DFT results

An In atom (neighbours O at 2.09, 2.11, 2.12 and 2.22 Å; nearest metal Ga at 3.08 Å; 1.76 Å from the defect) at an O vacancy (charge +1; the missing O was bonded to 1 In and 2 Ga; nearest metals In at 1.8 Å, Ga at 1.8 Å, Ga at 2.8 Å, Ga at 3.2 Å and Zn at 3.6 Å) in a-InGaZnO4 at a low density of 4.75 g/cm³ was studied in LAK on r2SCAN geometries (remark: not checked against measurements; a learned potential made the glass; the isotropic part lacks core polarization; this form is never the stable one in HSE06), where its A_iso(¹¹⁵In) equals 1259 MHz, its ¹¹⁵In hyperfine interaction along the principal axis of weakest coupling equals 1206 MHz, its intermediate-magnitude principal value of the ¹¹⁵In hyperfine tensor equals 1212 MHz and its ¹¹⁵In hyperfine coupling tensor principal component (largest in magnitude) equals 1359 MHz.

Within transition-state theory on optB88-vdW//r2SCAN+rVV10, the reaction O-[C3H9Si]* + Hf(OtBu)4 → O-Hf(OtBu)3* + [C3H9Si]OtBu (Hf(OtBu)4 = tetrakis(tert-butoxo)hafnium) at a full inhibitor layer of (dimethylamino)trimethylsilane (bound by SiMe3(NMe2) + H* → SiC3H9* + C2H7N; 2.8 per nm²) on amorphous SiO2 with 4.1 OH/nm² (A = 1.45 nm², P = 10 Pa) (remark: not checked against measurements; one patch of a glass that a learned potential made; the slab has a lower form; with estimated vibrations) is found to have a log10 of the net rate per site in s⁻¹ at 150 °C, ignoring competing reactions of -29.0, a log10 of the net rate per site in s⁻¹ at 250 °C, ignoring competing reactions of -25.1 and a log10 of the net rate per site in s⁻¹ at 350 °C, ignoring competing reactions of -22.4.